DFT results

In3Y9O2 in P-3m1, substitutional Cd on the In site (site 1 of 2), 1 of 6 replaced; r²SCAN; average DOS within approximately ±0.4 eV of the Fermi level 0.771 states/eV per atom